First-principles data

crystal & symmetry & system & theory & remark & result \\
\hline
free pair of neutral argon and tellurium atoms & - & lowest-energy electronic solution found, vs. two non-interacting atoms & scalar-relativistic MP2 & not checked against measurements & interaction energy (1.5 Å apart) 25.00 eV; interaction energy (1.6 Å apart) 16.88 eV; interaction energy (1.8 Å apart) 7.829 eV; interaction energy (2 Å apart) 3.841 eV; interaction energy (2.2 Å apart) 2.143 eV; interaction energy (2.4 Å apart) 1.474 eV \\
freestanding (111)-oriented cubic Fm-3m HfO$_{2}$ thin film with a thickness of 8 cation layers & - & adsorbates: none, symmetry: constrained & r2SCAN+rVV10 & not checked against measurements; keeps its phase only while its symmetry is held; the k-mesh can miss a band edge & ionisation energy (mean of both faces) 7.22 eV; electron affinity (mean of both faces) 2.83 eV; theoretical band gap (counting any surface states) 4.38 eV \\
amorphous indium-zinc oxide (1:2 In:Zn) & - & O atom (bonded to 1 In and 3 Zn; 3.14 Å from the defect) at an O vacancy (charge 0; the missing O was bonded to 1 In and 3 Zn; nearest metals In at 1.9 Å, Zn at 2.0 Å, Zn at 2.5 Å, Zn at 2.6 Å and Zn at 3.3 Å) & HSE06 on r2SCAN geometries & such values missed their lab check; a learned potential made the glass; the structure isn't a minimum in HSE06; includes a lasting rearrangement of the glass & quadrupole coupling C_Q of ¹⁷O -2.28 MHz \\
α-cristobalite SiO2(101) with 4.9 single silanols per nm² & - & band of the umbrella of CH3 bonded to N (4 modes per cell) at the reacting site before the step O-Hf(C5H5)(NMe2)2* → O-HfH(C5H5)(NMe2)* + MeN=CH2 (earlier: HfCp(NMe2)3 binds at O-H and loses NMe2 as HNMe2), 1.6 nm² cell & PBEsol & such values missed their lab check in r2SCAN+rVV10 & harmonic wavenumber (intensity-weighted mean) 1382 cm-1 \\
2×1-reconstructed Si(001) with rebonded SB steps, otherwise H-terminated & - & reaction H2O(g) → OH* + H* (dissociative adsorption) at the two atoms of the upper terrace's last dimer (bare Si and bare Si), lateral cell area of 4.73 nm² & transition-state theory on rev-vdW-DF2//r2SCAN+rVV10 & r2SCAN+rVV10 missed its lab check on barriers & log10 of the rate constant of crossing the barrier in s⁻¹ (from the adsorbed state, 1000 °C) 12.3 \\
amorphous indium gallium zinc oxide with an atomic ratio of In:Ga:Zn = 1:2:1 & - & In atom (bonded to 6 O; 3.00 Å from the defect) at interstitial H (charge +1; as a hydroxyl; nearest metals Ga at 2.4 Å, In at 2.6 Å, In at 2.7 Å, In at 2.9 Å and In at 3.0 Å) & HSE06 on r2SCAN geometries & such values missed their lab check, which had only other elements; a learned potential made the glass & quadrupole coupling C_Q of ¹¹⁵In -293 MHz \\
amorphous In-Ga-Zn oxide (In:Ga:Zn = 3:1:1) & - & hydroxyl's O at interstitial H (charge +1) & r2SCAN ΔSCF & a learned potential made the glass; without the cell's charged background, about 0.2 eV higher per unit of positive charge; some sites include a lasting rearrangement of the glass & core-level O 1s binding-energy shift (relative to its element's mean in the defect-free film, mean over 16 sites) 1.61 eV; core-level O 1s binding-energy shift (relative to its element's mean in the defect-free film, lowest of 16 sites) 0.62 eV; core-level O 1s binding-energy shift (relative to its element's mean in the defect-free film, highest of 16 sites) 2.04 eV \\
amorphous hydrogenated silicon carbonitride (a-SiCN:H) containing 39 at.% hydrogen (Si$_{36}$N$_{22}$C$_{28}$H$_{54}$ model) & - & reaction Si-C + H2S → Si-SH + H-C of one molecule with one Si-C bond, saddle-point configuration for scission of one 1.9 Å bond selected as typical, 1 N and 3 C on the attacked Si, 1 H and 3 Si on the outgoing C, whose other bonds start at 104°, 110° and 121° to it & r2SCAN+rVV10 & the glass is a bond-switching model & imaginary wavenumber with the rest of the glass held still 363 cm-1; distance from the attacked Si to the leaving C 2.30 Å; distance from the attacked Si to the molecule's S 2.40 Å; distance from the molecule's S to the transferred H 1.90 Å; distance from the leaving C to the transferred H 1.21 Å \\
TiSi2 & Fddd & interstitial P, another low site, P takes a site of Si and pushes that atom out, P next to 5 Si and 5 Ti, host Si displaced off the lattice sites, 0.21 Å from the nearest ideal Si site & r²SCAN & rough, from a coarse k-mesh & relaxation volume 16.3 Å³ \\
gas-phase bond fission of RuF₂(CO) yielding RuF(CO) + F & - & - & B2GP-PLYP-D3(BJ)//ωB97X-D3(BJ) & not checked against measurements & bond dissociation energy at 0 K 4.13 eV \\
free pair of neutral iodine and iridium atoms & - & sign convention: + for a positive Ir end, state: lowest found & scalar-relativistic r2SCAN & - & dipole moment (0.9 Å apart) -4.11 D; dipole moment (1 Å apart) -2.74 D; dipole moment (1.1 Å apart) -1.27 D; dipole moment (1.2 Å apart) -1.51 D; dipole moment (1.3 Å apart) -0.74 D; dipole moment (1.4 Å apart) -0.25 D \\
F loss from XeF$_{4}$⁺ to give XeF$_{3}$⁺ in the gas phase & - & - & ωB97M-V//ωB97X-D3(BJ) & not checked against measurements & dissociation energy at 0 K 0.48 eV \\